First-principles data

[DFT (PBEsol)] InTaO4 (I41md), neutral Ta-on-In antisite, 24-atom cell (remark: doubtful: the moment doesn't fit the electron count, so bands are partly filled on this k-mesh): total spin magnetic moment of the cell = 1.078 μ_B, maximum local spin moment = 0.311 μ_B
[PBEsol+SOC] Ca2AuO2Br (R-3m), Va_Au[0], 24-atom host supercell: total spin magnetic moment of the cell = 0.950 μ_B, maximum local spin moment = 0.231 μ_B, maximum absolute site-resolved orbital moment m_orb = 0.051 μ_B
[DFT (PBEsol)] RuRhCo (P3m1), Ru_Co[0], 27-atom host supercell (remark: doubtful): total spin magnetic moment of the cell = 10.5 μ_B
[r²SCAN+rVV10] CaAl2O4 (P21/m), Rh_Ca, site fraction 1/4: total spin magnetic moment of the cell = 3 μ_B, maximum local spin moment = 2.281 μ_B
[r2SCAN meta-GGA] Pb8S5Se3 (Pm), Pb_S[0] (site 1 of 5), 32-atom host supercell: total spin magnetic moment of the cell = 1.905 μ_B, maximum local spin moment = 0.473 μ_B
[AM05] YAP (YAlO3), C_O (5-fold site), site fraction 1/24: total spin magnetic moment of the cell = 2 μ_B, maximum local spin moment = 1.098 μ_B
[r2SCAN meta-GGA] AgTlGeF6 (P312), O_F, 5.56% O doping: total spin magnetic moment of the cell = 1 μ_B, maximum local spin moment = 0.379 μ_B
[r²SCAN+rVV10] Y2MnS4 (Cmc21), As_S (site 4 of 4), site fraction 1/16 (remark: not the ground state): total spin magnetic moment of the cell = 19 μ_B, maximum local spin moment = 4.470 μ_B
[DFT-LDA] FrLiHgSe2 (I-4m2), Bi substituting for Se, 1 in 10: total spin magnetic moment of the cell = 0.997 μ_B, maximum local spin moment = 0.409 μ_B
[HSE06 hybrid DFT] Cs2GeI4 (I4/mmm), neutral I-on-Ge antisite, 35-atom cell (remark: doubtful): total spin magnetic moment of the cell = 3 μ_B
[r2SCAN meta-GGA] FeIr3Rh12 (P4/mmm): total spin magnetic moment of the cell = 4.189 μ_B, maximum local spin moment = 3.414 μ_B
[MS1] LiP (P21/c), Te_P (4-fold site), site fraction 1/32: total spin magnetic moment of the cell = 0.999 μ_B, maximum local spin moment = 0.219 μ_B
[BEEF-vdW] InGa7P7As (Cm), neutral As interstitial, 32-atom cell: total spin magnetic moment of the cell = 0.998 μ_B, maximum local spin moment = 0.133 μ_B
[DFT (PBEsol)] stannite Cu2CdSnSe4 (I-42m), Mn substituting for Cu, 6.25% Mn (remark: doubtful: the moment doesn't fit the electron count, so bands are partly filled on this k-mesh): total spin magnetic moment of the cell = 4.75 μ_B, maximum local spin moment = 4.050 μ_B
[r2SCAN meta-GGA] In5GaAs4Sb2 (Pmm2), Va_In[0] (site 1 of 5), 24-atom host supercell (remark: doubtful: the moment doesn't fit the electron count, so bands are partly filled on this k-mesh): total spin magnetic moment of the cell = 1.148 μ_B, maximum local spin moment = 0.263 μ_B
[EV93] Rb2NiCl5 (I4mm), Br_Cl (site 2 of 2), site fraction 1/20: total spin magnetic moment of the cell = 4.008 μ_B, maximum local spin moment = 0.734 μ_B